trigonal Ba2SrHf3O9 (space group P-3m1) by r2SCAN meta-GGA (remark: doubtful: it includes the strain energy of another functional's geometry) → formation energy -3.62 eV per atom